Calculated properties

According to HSE06-D3(BJ)//r2SCAN+rVV10 with a ωB97M-V cluster correction, the etch step (*Ge)3GeH + HCl(g) → (*Ge)2GeHCl + *GeH (HCl breaking the Ge-Ge back bond) on Ge(111) surface with each topmost Ge atom bonded to one H atom (simulation box with 1.25 nm² in-plane area) (remark: r2SCAN+rVV10 missed its lab check on barriers) has an E(TS) − E(adsorbed reactants) of 1.99 eV, a ΔE‡ measured from the separated reactants of 1.85 eV, a back-reaction barrier of 1.52 eV and an overall energy barrier (largest rise from any state to a later one) of 1.99 eV.